aqueous reaction Si(OH)<sub>3</sub>-NHSiH<sub>3</sub> + F⁻ (Si–N cleavage, SiN_x cluster model), 1 M etchant, 3 more waters treated explicitly, associative channel by PBE0-D3(BJ)/SMD//B3LYP-D4 (remark: this method missed its lab check; ωB97M-V's Si-N barriers are far below those from measured etch rates) → Gibbs energy barrier at 25 °C (largest rise from the reactants or any minimum reached first) 60.4 kJ/mol, log10 of the Eyring rate per bond in s⁻¹ (25 °C, 1 mol/L of etchant) 2.2